Calculated properties

compound  system  theory  calculated smallest direct gap [eV]  experiment
hexagonal lanthanum oxide  -1% uniaxial strain along [11-20]  WC  3.857  La2O3 (C-form, Ia-3): optical gap = 5.6 eV (film, onset of strong absorption, UV absorption edge)
rhombohedral BiAlO3  -  DD-r²SCANH  4.837  -